Formula; Space group; Theory; Unit cell dimension a [angstrom]; c lattice constant [angstrom]; ρ [g/cm³]; Nearest-neighbor distance averaged over all atoms [angstrom]; min. internuclear distance [angstrom]; experiment
yttrium nickel borocarbide (YNi2B2C); I4/mmm; PBE; 3.545; 10.40; 6.095; 1.861; 1.492; a = 3.53, c = 10.57 Å (body-centered tetragonal, single crystal, x-ray diffraction)